Computed values

[r2SCAN+D3(BJ)] Ba3VO6 in Cmc21, Cs substituting for Ba (7-fold site), 16.7% Cs (remark: doubtful: the cells may differ in a second way, such as a distortion that only some of them made, so their differences needn't come from the stated change): net spin magnetic moment per cell = 1 μB
[r2SCAN meta-GGA] Ca2Ag4Al5 in #69, neutral v_Ca, cell size N_atoms = 33: electronic density of states near the Fermi level (within about 0.4 eV) = 0.329 states/eV per atom